formula; system; theory; remark; result
wurtzite BeO; stress-free; r2SCAN+rVV10; -; "ECN of Be 4.0; average bond length of Be 1.642 angstrom; ECN of O 4.0; average bond length of O 1.642 angstrom"
Be-doped m-Hf0.5Zr0.5O2 (P21/c), 3.12 cat% Be, with 1.56% compensating O vacancies; epitaxially strained to the (001) plane of the polar phase at 0% biaxial strain, in its own lowest-energy orientation, single Zr16Hf15BeO63 SQS; r2SCAN+rVV10; -; "ECN of Be 3.0; average bond length of Be 1.569 angstrom; ECN of Hf 6.6; average bond length of Hf 2.123 angstrom; ECN of Zr 6.6; average bond length of Zr 2.136 angstrom"
anatase cell of 8 TiO2 units with beryllium replacing 1 of the titanium atoms and 2 H in the interstices; minimum-energy configuration among those examined, symmetry P1, at zero applied stress; r2SCAN+rVV10; not checked against measurements; "ECoN(Be) 3.7; maximum atomic displacement of Be relative to its ideal position 0.70 angstrom; maximum atomic displacement of O relative to its ideal position 0.50 angstrom; average H bond length 0.980 angstrom; shortest bond distance involving hydrogen 0.979 angstrom; ECoN(H) 1"
Be-doped antipolar orthorhombic Pbca ZrO2 with 6.25% Be on the cation sites and 3.12% charge-compensating O vacancies on the O sites; relaxed lattice parameters and positions (zero stress), one Zr30Be2O62 SQS, no configurational averaging; r2SCAN+rVV10; -; "ECN of Be 3.0; average bond length of Be 1.569 angstrom; ECN of Zr 6.6; average bond length of Zr 2.140 angstrom; ECN of O 3.1; average bond length of O 2.084 angstrom"
tetragonal (P42/nmc) Hf0.5Zr0.5O2 with Be on 6.25% of the cation sites and compensating vacancies on 3.12% of the O sites; stress-free, one quasi-random Hf15Zr15Be2O62 cell; r2SCAN+rVV10; -; "ECN of Be 4.0; average bond length of Be 1.681 angstrom; ECN of Hf 6.4; average bond length of Hf 2.126 angstrom; ECN of Zr 6.7; average bond length of Zr 2.145 angstrom"
HfO2:Be (Pca2₁, 3.12% cation-site substitution, 1.56% of O sites vacant for charge balance); (111) film, +2% epitaxial strain, one Hf31BeO63 SQS supercell; r2SCAN+rVV10; -; "ECN of Be 3.0; average bond length of Be 1.563 angstrom; ECN of Hf 6.5; average bond length of Hf 2.132 angstrom; ECN of O 3.2; average bond length of O 2.108 angstrom"
Be-doped antipolar orthorhombic Pbca HfO2 with 9.38% Be on the cation sites and 4.69% charge-compensating O vacancies on the O sites; relaxed lattice parameters and positions (zero stress), one Hf29Be3O61 SQS, no configurational averaging; r2SCAN+rVV10; -; "ECN of Be 3.2; average bond length of Be 1.609 angstrom; ECN of Hf 6.6; average bond length of Hf 2.122 angstrom; ECN of O 3.0; average bond length of O 2.044 angstrom"
NaCl-type MgO–BeO superlattice with (001) orientation; 2 and 1 cation planes in turn, stress-free, space group Cc; r2SCAN+rVV10; "not checked against measurements; the rock-salt cell is probably only metastable; functionals give different forms of the rock-salt cell; functionals give different space groups"; "ECoN(Be) 3; maximum atomic displacement of Be relative to its ideal position 0.73 angstrom; maximum atomic displacement of O relative to its ideal position 0.30 angstrom"